| Crystal | Space group | Functional | Result |
|---|---|---|---|
| orthorhombic BaNNi | Pnma | hybrid DFT (HSE06) | calculated VBM–CBM gap 0.46 eV |
| monoclinic Fe5Mn | Cm | DFT (r2SCAN) | saturation magnetization 2.73 T; spin polarisation at the Fermi level -58 % |
| CuC10N4H4S4Cl2 | P-1 | r²SCAN+rVV10 shifted to the HSE06 gap | refractive index in the long-wavelength limit 2.19; high-frequency dielectric constant 4.82; n(589 nm) 2.35; long-wavelength birefringence 0.832; Δn(589 nm) 1.299; absorption threshold for vertical transitions at α = 1 μm⁻¹ 1.45 eV |
| orthorhombic IrRhV2 | Cmmm | DFT (r2SCAN) | V–Ir nearest-neighbor distance 2.53 Å; shortest V–V bond length 2.58 Å; V–Rh nearest-neighbor distance 2.62 Å |